Formula & Symmetry & Case & Functional & Remark & Result \\
\hline
tetragonal CaPrAlO$_4$ & I4mm & - & DFT-r2SCAN & 4f moments left out & magnetic moment per atom 0.0 Bohr magnetons per atom \\
MgTa2O6 & P321 & - & DFT-r2SCAN & - & shear modulus μ 114 GPa; Young's modulus 290 GPa \\
antiperovskite Co$_3$InN & - & - & DFT-r2SCAN & - & mean atomic volume 11 A^3/atom \\
rhombohedral In$_4$Ga$_4$(TeO$_6$)$_3$(AsO$_4$)$_2$ & R-3 & - & r2SCAN+rVV10 & - & E$_f$ -1.5 eV per atom \\
orthorhombic LuFeC$_2$ & Amm2 & - & DFT-PBEsol & - & E$_f$ -0.3 eV per atom \\
cubic LiBr & F-43m & (210) facet & r2SCAN+rVV10 & - & surface energy per unit area 0.4 J m-2 \\
NaGaTe2 & #122 & - & DFT-r2SCAN & - & D$_{calc}$ 4.27 g cm⁻³; decomposition energy (negative if stable) 5 meV/atom; cohesive energy per atom 2.83 eV per atom \\
monoclinic Sr$_3$La$_2$Te$_2$O$_{12}$ & P2$_1$/c & - & DFT-HSE06 & - & calculated direct gap E$_g$^dir 5.25 eV \\